{"formula": "RaBaS₂", "sg": "R3̄m, #166", "xc": "HSE06", "calculated electronic band gap [eV]": 3.23}
{"formula": "ordered PtCd₀.₅Zn₀.₅", "sg": "P4/mmm, #123", "xc": "PET-MAD, harmonic, on a structure that the potential relaxed and DFT didn't", "lowest Γ-point optical phonon frequency from a machine-learned potential (negative if imaginary) [cm^-1]": 75, "ω_max(Γ) (MLIP, no LO-TO splitting) [cm^-1]": 215, "MLIP-predicted frequency of the softest cell-doubling mode (negative for an unstable mode) [cm^-1]": 42, "MLIP minimum phonon frequency ω_min (negative if imaginary, otherwise 0) [cm^-1]": 0, "highest phonon frequency from a machine-learned interatomic potential [cm^-1]": 219, "average phonon frequency from a machine-learning interatomic potential [cm^-1]": 125}
{"formula": "LaRh₄Be₆", "sg": "P6̄m2, #187", "xc": "r²SCAN", "calculated electronic band gap [eV]": 0.00}
{"formula": "CsPb₇", "sg": "R3̄m, #166", "xc": "PBEsol", "ρ [g/cm^3]": 9.24, "total DOS at the Fermi energy [per eV per atom]": 0.52}